First-principles data

According to HSE06 on r²SCAN geometries, an O atom (bonded to 2 Ga and 2 Zn; to 2 Ga and 1 Zn without the defect; 3.75 Å from the defect) at interstitial H (charge -1; as H on metal; nearest metals Ga at 1.5 Å, Zn at 2.1 Å, Ga at 2.7 Å, Zn at 2.9 Å and Ga at 3.1 Å) in amorphous oxide of Ga and Zn in the atomic ratio 1:1 (remark: such values missed their lab check; a learned potential made the glass; usually not the lowest form at this charge; includes a lasting rearrangement of the glass) has a NQCC C_Q for ¹⁷O of 3.18 MHz.

At the LAK on r²SCAN geometries level, an O atom (bonded to 2 In and 1 Ga; 2.94 Å from the defect) at an O vacancy holding two H (charge 0; as two H on metals; the missing O was bonded to 1 In and 2 Ga; nearest metals Ga at 2.0 Å, Ga at 2.2 Å, In at 2.3 Å, Ga at 2.8 Å and Ga at 3.5 Å) in amorphous oxide of In and Ga in the atomic ratio 1:2 (remark: such values missed their lab check; a learned potential made the glass) shows a NQCC C_Q for ¹⁷O of 3.85 MHz.